DFT results

C$_{10}$H$_{10}$F$_{2}$O$_{6}$ (P$\bar{1}$)
functional: r2SCAN+rVV10
electrons per atom (filled shells, F 2p): 5.3
band centre from the valence band top (filled shells, F 2p): -5.14 eV

LaCoRuP$_{2}$ (I$\bar{4}$m2)
functional: r2SCAN
electrons per atom (filled shells, La 5d): 2.2
band centre from the Fermi level (filled shells, La 5d): -2.93 eV
electrons per atom (filled shells, La 4f): 0.2
band centre from the Fermi level (filled shells, La 4f): -1.90 eV
electrons per atom (filled shells, Co 3d): 8.0
band centre from the Fermi level (filled shells, Co 3d): -2.13 eV

SrCo$_{2}$Ga$_{2}$B (P4/mmm)
functional: r2SCAN
electrons per atom (filled shells, Co 3d): 7.9
band centre from the Fermi level (filled shells, Co 3d): -1.93 eV
electrons per atom (filled shells, Ga 4s): 1.3
band centre from the Fermi level (filled shells, Ga 4s): -6.35 eV
electrons per atom (filled shells, Ga 4p): 2.4
band centre from the Fermi level (filled shells, Ga 4p): -2.59 eV

MnZrTe4 (P2/m)
functional: r2SCAN+rVV10
electrons per atom (filled shells, Mn 3d): 5.5
band centre from the Fermi level (filled shells, Mn 3d): -3.41 eV
electrons per atom (filled shells, Zr 4d): 2.9
electrons per atom (filled shells, Te 5s): 1.9
band centre from the Fermi level (filled shells, Te 5s): -11.05 eV
electrons per atom (filled shells, Te 5p): 4.4

ordered Ta$_{2}$Se$_{0.5}$S$_{0.5}$ (P4mm)
functional: r2SCAN+rVV10
electrons per atom (filled shells, Ta 5d): 4.0
band centre from the Fermi level (filled shells, Ta 5d): -2.78 eV
electrons per atom (filled shells, Se 4p): 4.4
band centre from the Fermi level (filled shells, Se 4p): -5.21 eV
electrons per atom (filled shells, S 3p): 4.4
band centre from the Fermi level (filled shells, S 3p): -5.79 eV

SrAu$_{2}$Al$_{2}$ (I4/mmm)
functional: r2SCAN
electrons per atom (filled shells, Au 5d): 9.7
band centre from the Fermi level (filled shells, Au 5d): -5.23 eV
electrons per atom (filled shells, Al 3p): 2.6
band centre from the Fermi level (filled shells, Al 3p): -2.90 eV

NiAuGe$_{2}$ (P$\bar{3}$m1)
functional: r2SCAN
electrons per atom (filled shells, Ni 3d): 8.9
band centre from the Fermi level (filled shells, Ni 3d): -2.40 eV
electrons per atom (filled shells, Au 5d): 9.5
band centre from the Fermi level (filled shells, Au 5d): -5.23 eV
electrons per atom (filled shells, Ge 4s): 1.6
band centre from the Fermi level (filled shells, Ge 4s): -8.80 eV

La$_{3}$Rh$_{8}$Au (R$\bar{3}$m)
functional: r2SCAN
electrons per atom (filled shells, Au 5d): 9.5
band centre from the Fermi level (filled shells, Au 5d): -5.07 eV

La2PdGa3Ge4 (P-4m2)
functional: r2SCAN
electrons per atom (filled shells, Ga 4s): 1.1
band centre from the Fermi level (filled shells, Ga 4s): -7.12 eV
electrons per atom (filled shells, Ga 4p): 2.0
band centre from the Fermi level (filled shells, Ga 4p): -4.54 eV
electrons per atom (filled shells, Ge 4s): 1.3
band centre from the Fermi level (filled shells, Ge 4s): -8.75 eV

NiGaRhO4 (P4122)
functional: r2SCAN+U
electrons per atom (filled shells, Ni 3d): 8.2
band centre from the valence band top (filled shells, Ni 3d): -3.41 eV
electrons per atom (filled shells, Ga 4s): 0.5
band centre from the valence band top (filled shells, Ga 4s): -7.31 eV
electrons per atom (filled shells, Ga 4p): 0.7
band centre from the valence band top (filled shells, Ga 4p): -5.47 eV

TiPdAuAl (F$\bar{4}$3m)
functional: r2SCAN
electrons per atom (filled shells, Ti 3d): 2.8
band centre from the Fermi level (filled shells, Ti 3d): -2.21 eV
electrons per atom (filled shells, Pd 4d): 9.3
band centre from the Fermi level (filled shells, Pd 4d): -3.62 eV
electrons per atom (filled shells, Au 5d): 9.5
band centre from the Fermi level (filled shells, Au 5d): -5.73 eV

ordered In$_{0.5}$Ga$_{0.5}$S (I4/mcm)
functional: r2SCAN
electrons per atom (filled shells, S 3p): 4.6
band centre from the valence band top (filled shells, S 3p): -2.92 eV

ErIrGe$_{2}$ (Immm)
functional: r2SCAN
electrons per atom (filled shells, Ge 4p): 2.8
band centre from the Fermi level (filled shells, Ge 4p): -3.62 eV

Hf$_{2}$ZrFe$_{9}$ (R$\bar{3}$m)
functional: r2SCAN
electrons per atom (filled shells, Hf 5d): 3.2
band centre from the Fermi level (filled shells, Hf 5d): -2.40 eV
electrons per atom (filled shells, Zr 4d): 3.1
band centre from the Fermi level (filled shells, Zr 4d): -2.37 eV
electrons per atom (filled shells, Fe 3d): 6.8
band centre from the Fermi level (filled shells, Fe 3d): -2.46 eV

Ti$_{5}$In (Cmmm)
functional: r2SCAN
electrons per atom (filled shells, Ti 3d): 2.9
band centre from the Fermi level (filled shells, Ti 3d): -1.31 eV
electrons per atom (filled shells, In 5s): 1.2
band centre from the Fermi level (filled shells, In 5s): -6.35 eV
electrons per atom (filled shells, In 5p): 2.8
band centre from the Fermi level (filled shells, In 5p): -2.49 eV

SbH$_{2}$Cl$_{6}$ (C2/c)
functional: r2SCAN+rVV10
electrons per atom (filled shells, Sb 5s): 1.6
band centre from the valence band top (filled shells, Sb 5s): -9.00 eV
electrons per atom (filled shells, Sb 5p): 2.1
electrons per atom (filled shells, H 1s): 0.4
band centre from the valence band top (filled shells, H 1s): -5.78 eV
electrons per atom (filled shells, Cl 3p): 5.3

Mg$_{5}$Ag$_{5}$Ga$_{2}$ (C2/m)
functional: r2SCAN
electrons per atom (filled shells, Ag 4d): 9.9
band centre from the Fermi level (filled shells, Ag 4d): -5.47 eV
electrons per atom (filled shells, Ga 4s): 1.5
band centre from the Fermi level (filled shells, Ga 4s): -6.18 eV
electrons per atom (filled shells, Ga 4p): 2.8
band centre from the Fermi level (filled shells, Ga 4p): -3.32 eV

Ca$_{2}$MgAuN (P4/mmm)
functional: r2SCAN
electrons per atom (filled shells, Au 5d): 9.9
band centre from the Fermi level (filled shells, Au 5d): -4.60 eV
electrons per atom (filled shells, N 2p): 4.9
band centre from the Fermi level (filled shells, N 2p): -2.70 eV

Ba$_{4}$Pd$_{3}$In (Pmm2)
functional: r2SCAN
electrons per atom (filled shells, In 5p): 2.8
band centre from the Fermi level (filled shells, In 5p): -1.39 eV

LaAgAu$_{4}$ (F$\bar{4}$3m)
functional: r2SCAN
electrons per atom (filled shells, La 5d): 2.3
band centre from the Fermi level (filled shells, La 5d): -3.13 eV
electrons per atom (filled shells, La 4f): 0.2
band centre from the Fermi level (filled shells, La 4f): -2.81 eV
electrons per atom (filled shells, Ag 4d): 9.9
band centre from the Fermi level (filled shells, Ag 4d): -4.58 eV

LiBi(BO$_{3}$)$_{2}$ (R$\bar{3}$)
functional: r2SCAN
electrons per atom (filled shells, Bi 6s): 1.1
band centre from the valence band top (filled shells, Bi 6s): -9.39 eV
electrons per atom (filled shells, Bi 6p): 1.1
band centre from the valence band top (filled shells, Bi 6p): -4.80 eV
electrons per atom (filled shells, B 2p): 1.0
band centre from the valence band top (filled shells, B 2p): -4.15 eV

La$_{6}$CoBi$_{2}$ (Amm2)
functional: r2SCAN+rVV10
electrons per atom (filled shells, La 5d): 2.2
band centre from the Fermi level (filled shells, La 5d): -1.49 eV
electrons per atom (filled shells, La 4f): 0.1
band centre from the Fermi level (filled shells, La 4f): -1.15 eV
electrons per atom (filled shells, Co 3d): 7.8
band centre from the Fermi level (filled shells, Co 3d): -1.73 eV

Nb4V2C3P3 (C2/c)
functional: r2SCAN
electrons per atom (filled shells, Nb 4d): 4.1
electrons per atom (filled shells, V 3d): 3.9
band centre from the Fermi level (filled shells, V 3d): -2.94 eV
electrons per atom (filled shells, C 2p): 3.2
band centre from the Fermi level (filled shells, C 2p): -4.68 eV
electrons per atom (filled shells, P 3p): 3.6

ordered Mg$_{0.125}$Zn$_{0.875}$O (P3m1)
functional: r2SCAN
electrons per atom (filled shells, Zn 3d): 9.9
band centre from the valence band top (filled shells, Zn 3d): -4.51 eV
electrons per atom (filled shells, O 2p): 5.4
band centre from the valence band top (filled shells, O 2p): -2.93 eV

Mg$_{3}$Ag$_{2}$Au$_{2}$ (C2/m)
functional: r2SCAN
electrons per atom (filled shells, Ag 4d): 9.9
band centre from the Fermi level (filled shells, Ag 4d): -5.09 eV
electrons per atom (filled shells, Au 5d): 9.8
band centre from the Fermi level (filled shells, Au 5d): -5.03 eV

KCu$_{7}$S$_{4}$ (P1)
functional: r2SCAN
electrons per atom (filled shells, K 3p): 6.0
band centre from the valence band top (filled shells, K 3p): -14.61 eV
electrons per atom (filled shells, Cu 3d): 9.8
band centre from the valence band top (filled shells, Cu 3d): -2.65 eV
electrons per atom (filled shells, S 3p): 5.0
band centre from the valence band top (filled shells, S 3p): -4.46 eV

BaNd$_{2}$PtO$_{5}$ (P4/mbm)
functional: r2SCAN
electrons per atom (filled shells, O 2p): 5.0
band centre from the valence band top (filled shells, O 2p): -3.00 eV

C$_{12}$H$_{10}$N$_{2}$O$_{5}$Pb (Cc)
functional: r2SCAN+rVV10
electrons per atom (filled shells, N 2p): 3.6
band centre from the valence band top (filled shells, N 2p): -3.87 eV
electrons per atom (filled shells, H 1s): 0.6
band centre from the valence band top (filled shells, H 1s): -5.85 eV
electrons per atom (filled shells, Pb 6s): 1.9
band centre from the valence band top (filled shells, Pb 6s): -4.82 eV

Na2BaGeTe4 (I-42m, tetragonal)
functional: r2SCAN+rVV10
electrons per atom (filled shells, Ba 5p): 6.0
band centre from the valence band top (filled shells, Ba 5p): -13.46 eV
electrons per atom (filled shells, Ge 4s): 1.4
band centre from the valence band top (filled shells, Ge 4s): -9.25 eV
electrons per atom (filled shells, Ge 4p): 2.5
electrons per atom (filled shells, Te 5s): 1.8

LaMg$_{5}$Rh$_{2}$ (Immm)
functional: r2SCAN
electrons per atom (filled shells, La 5d): 2.4
band centre from the Fermi level (filled shells, La 5d): -2.04 eV
electrons per atom (filled shells, La 4f): 0.2
band centre from the Fermi level (filled shells, La 4f): -1.54 eV
electrons per atom (filled shells, Rh 4d): 8.9
band centre from the Fermi level (filled shells, Rh 4d): -2.24 eV

AgMnIrCl6 (P-31c)
functional: r2SCAN+U
electrons per atom (filled shells, Cl 3p): 5.5
band centre from the valence band top (filled shells, Cl 3p): -3.42 eV

Li$_{2}$ZnI$_{4}$ (lithium zinc iodide) (Pnma)
functional: r2SCAN+rVV10
electrons per atom (filled shells, Zn 3d): 10
band centre from the valence band top (filled shells, Zn 3d): -6.10 eV
electrons per atom (filled shells, I 5p): 5.6
band centre from the valence band top (filled shells, I 5p): -1.43 eV